Zn₂SnO₄ (space group P4₁22), beryllium on the tin site (BeSn) | DD-RSH-CAM (remark: this charge state isn't settled) | minimum Be–O interatomic distance in charge state +2: 1.59 angstrom | magnitude of the Be displacement from its lattice site for defect charge +2: 0.84 angstrom | minimum Be–O interatomic distance in charge state +1: 1.61 angstrom | magnitude of the Be displacement from its lattice site for defect charge +1: 0.75 angstrom | minimum Be–O interatomic distance in charge state -1: 1.55 angstrom | magnitude of the Be displacement from its lattice site for defect charge -1: 0.95 angstrom
B-Nb₂O₅, beryllium on the niobium site (BeNb) | HSE06 (remark: this charge state isn't settled) | minimum Be–O interatomic distance in charge state 0: 1.59 angstrom | magnitude of the Be displacement from its lattice site for defect charge 0: 0.95 angstrom | minimum Be–O interatomic distance in charge state -3: 1.52 angstrom | magnitude of the Be displacement from its lattice site for defect charge -3: 0.97 angstrom